With r²SCAN with HSE06 band edges, we obtain for a substitutional vanadium dopant in Si-I (remark: not converged with the cell's size; less sure for a partly filled d or f shell; this method missed its lab check) a (0/-1) level relative to the valence band maximum of 0.53 eV and a (0/-1) level's depth below the conduction band minimum of 0.61 eV.
With G₀W₀@r²SCAN + r²SCAN relaxation energies, we obtain for Cl on P's site in zinc-blende GaP (space group F-43m) (remark: a charge may not be stable; not converged with the cell's size; not checked against measurements) a (+2/+1) level relative to the valence band maximum of 1.64 eV, a (+1/0) level relative to the valence band maximum of 1.58 eV, a (0/-1) level relative to the valence band maximum of 2.40 eV and a (-1/-2) level relative to the valence band maximum of 2.39 eV.
Calculations on a Mg substitutional on Al next to an O-site vacancy in sapphire (Al2O3) (global-minimum configuration found for each charge state) with HSE06 (remark: not checked against measurements) yield a (0/-1) level relative to the valence band maximum of 4.65 eV, a linear pressure coefficient of ε(0/-1) − E_VBM of -3 meV/GPa and a d(EC − ET)/dp, 0/-1 level of 54 meV/GPa.
With G₀W₀@r²SCAN + r²SCAN relaxation energies, we obtain for a Gd substitutional on C in 4H-SiC (site 2a, first coordination shell 4 × Si, average site–Si distance 1.89 Å) (remark: a charge may not be stable; an unsure finite-size correction; the host's gap may be too narrow; not converged with the cell's size; not checked against measurements; 4f levels left out) a (+5/+4) level relative to the valence band maximum of -0.05 eV.
With HSE06, we obtain for an adatom of C on free-standing monolayer 1T-PtSe2 (remark: the same atoms are lower as another defect; an unsure charge correction; such values missed their lab check) a (+2/+1) level relative to the valence band maximum of -0.33 eV, a (+2/+1) level's depth below the conduction band minimum of 2.31 eV and a CTL (+2/+1) w.r.t. vacuum of -6.46 eV.
When AlN (P63mc) is measured, the defect level above the valence band is 2.6 eV (for Mn, deep acceptor, photoionization absorption bands). With r²SCAN with HSE06 band edges, we obtain for a Mn substitutional on Al in wurtzite AlN (space group P6_3mc, no. 186) (remark: less sure for a partly filled d or f shell; the host's gap may be too narrow; this method missed its lab check) a (+2/+1) level relative to the valence band maximum of 1.19 eV, a (+2/+1) level's depth below the conduction band minimum of 4.41 eV, a (+1/0) level relative to the valence band maximum of 1.81 eV, a (+1/0) level's depth below the conduction band minimum of 3.78 eV, a (0/-1) level relative to the valence band maximum of 2.69 eV and a (0/-1) level's depth below the conduction band minimum of 2.91 eV.
With r²SCAN+rVV10 on r²SCAN geometries, we obtain for an extra Mo atom in organosilicate glass (SiCOH), CH2 bridge fraction 25% (mean over the most stable site of each cell) (remark: not checked against measurements; the glass is a bond-switching model) a (+2/+1) level relative to the valence band maximum of 1.15 eV and a (+1/0) level relative to the valence band maximum of 2.82 eV.
With HSE06, we obtain for a Sn substitutional on Si in B20 RuSi (remark: an unsure finite-size correction; spin-orbit coupling matters here, and is left out; may be too deep; a less sure level; this method missed its lab check) a (0/-1) level relative to the valence band maximum of 0.48 eV and a (0/-1) level's depth below the conduction band minimum of 0.27 eV.
With HSE06, we obtain for P on O's site in cubic Y2O3 (space group Ia-3) (remark: the host's gap may be too narrow; not checked against measurements) a (+1/-1) level relative to the valence band maximum of 3.47 eV and a (+1/-1) level's depth below the conduction band minimum of 2.19 eV.
Calculations on interstitial K in α-quartz SiO2 (space group P3221) (net spin 0 μB at charge +1 and 1 μB at charge 0) with HSE06 (remark: one charge is never the lowest (negative U)) yield a (+1/0) level relative to the valence band maximum of 7.48 eV and a (+1/0) level's depth below the conduction band minimum of 0.34 eV.
With r²SCAN+rVV10, we obtain for isolated nickel adatom on an unsupported 2H-MoTe2 monolayer (remark: the same atoms are lower as another defect; such values missed their lab check) a (+1/0) level relative to the valence band maximum of -0.22 eV, a (+1/0) level's depth below the conduction band minimum of 1.39 eV and a CTL (+1/0) w.r.t. vacuum of -5.29 eV.
With DD-RSH-CAM, we obtain for a B interstitial in cristobalite-like GeSe2 (space group I-42d, no. 122) (remark: a lower state may be missing; the guest may have taken a host atom's site; a charge may not be stable; this method missed its lab check) a (+3/+2) level relative to the valence band maximum of 0.22 eV and a (+3/+2) level's depth below the conduction band minimum of 2.66 eV.
With DD-r²SCAN, we obtain for an Al substitutional on Hf next to a H interstitial in monoclinic HfO2 (space group P2_1/c, no. 14) (global-minimum configuration found for each charge state) (remark: not checked against measurements) a (0/-2) level relative to the valence band maximum of 4.91 eV, a linear pressure coefficient of ε(0/-2) − E_VBM of 9 meV/GPa and a d(EC − ET)/dp, 0/-2 level of -1 meV/GPa.
With HISS, we obtain for a Sb substitutional on Si in beta-Si3N4 (net spin moment: 1 μB for charge 0, 0 μB for charge -1, metastable defect configuration for charge -1) (remark: one charge is never the lowest (negative U); this method missed its lab check) a (0/-1) level relative to the valence band maximum of 4.28 eV and a (0/-1) level's depth below the conduction band minimum of 2.34 eV.
Calculations on a Re substitutional on Ga in hexagonal GaN with HSE06 (remark: spin-orbit coupling matters here, and is left out; less sure for a partly filled d or f shell; a charge may not be stable; the host's gap may be too narrow) yield a (+4/+3) level relative to the valence band maximum of 0.19 eV and a (+4/+3) level's depth below the conduction band minimum of 3.02 eV.
With HSE06, we obtain for an Ag interstitial in B-Ta2O5 (space group C2/c, no. 15) (remark: a lower state may be missing; less sure for a partly filled d or f shell; a charge may not be stable; an unsure finite-size correction; the carriers may be the host's own; the host's gap is unsure; this method missed its lab check) a (+5/+4) level relative to the valence band maximum of 0.27 eV and a (+5/+4) level's depth below the conduction band minimum of 4.49 eV.
Calculations on a Ti interstitial in Ta3N5 (space group Cmcm, no. 63) with r²SCAN with HSE06 band edges (remark: a lower state may be missing; less sure for a partly filled d or f shell; a charge may not be stable) yield a (+4/+3) level relative to the valence band maximum of 1.51 eV, a (+4/+3) level's depth below the conduction band minimum of 0.76 eV, a (+3/+2) level relative to the valence band maximum of 1.66 eV, a (+3/+2) level's depth below the conduction band minimum of 0.61 eV, a (+2/+1) level relative to the valence band maximum of 2.18 eV and a (+2/+1) level's depth below the conduction band minimum of 0.09 eV.
Calculations on substitutional S on the Se site in a freestanding pentagonal PdSe2 monolayer with dielectric-dependent range-separated hybrid r²SCAN (remark: such values missed their lab check) yield a (0/-1) level relative to the valence band maximum of 2.94 eV, a (0/-1) level's depth below the conduction band minimum of -0.14 eV and a CTL (0/-1) w.r.t. vacuum of -3.36 eV.
Calculations on an O-site vacancy next to a H interstitial in hexagonal La2O3 (global-minimum configuration found for each charge state) with DD-r²SCAN (remark: the spin is unsure; not checked against measurements) yield a (-2/-3) level relative to the valence band maximum of 5.54 eV, a linear pressure coefficient of ε(-2/-3) − E_VBM of 35 meV/GPa and a d(EC − ET)/dp, -2/-3 level of -32 meV/GPa.
Calculations on a Re substitutional on Zr in baddeleyite (ZrO2) (global-minimum configuration found for each charge state) with HSE06 (remark: not checked against measurements) yield a (+2/+1) level relative to the valence band maximum of 2.01 eV, a linear pressure coefficient of ε(+2/+1) − E_VBM of -4 meV/GPa and a d(EC − ET)/dp, +2/+1 level of 0 meV/GPa.
Calculations on a vacancy of Mo in free-standing monolayer MoS2 (2H) under 2% biaxial tension with r²SCAN+rVV10 (remark: such values missed their lab check) yield a (-1/-2) level relative to the valence band maximum of 1.67 eV, a (-1/-2) level's depth below the conduction band minimum of -0.38 eV and a CTL (-1/-2) w.r.t. vacuum of -4.34 eV.
With DD-RSH-CAM, we obtain for a Hf substitutional on Al in MgAl2O4 spinel (space group Fd-3m, no. 227) (remark: spin-orbit coupling matters here, and is left out; less sure for a partly filled d or f shell; a lower state may be missing; the host's gap may be too wide; this method missed its lab check) a (+1/0) level relative to the valence band maximum of 7.76 eV, a (+1/0) level's depth below the conduction band minimum of 1.47 eV, a (0/-1) level relative to the valence band maximum of 8.46 eV and a (0/-1) level's depth below the conduction band minimum of 0.78 eV.
With DD-r²SCAN, we obtain for a Na substitutional on Ca in α-CaF2 (global-minimum configuration found for each charge state) (remark: not checked against measurements) a (+1/0) level relative to the valence band maximum of 2.71 eV, a linear pressure coefficient of ε(+1/0) − E_VBM of -14 meV/GPa and a d(EC − ET)/dp, +1/0 level of 85 meV/GPa.
With HSE06, we obtain for an Y substitutional on Si in zircon-type ZrSiO4 (remark: a charge may not be stable; the carriers may be the host's own; the host's gap may be too narrow; not checked against measurements) a (+3/+2) level relative to the valence band maximum of 0.30 eV and a (+3/+2) level's depth below the conduction band minimum of 6.15 eV.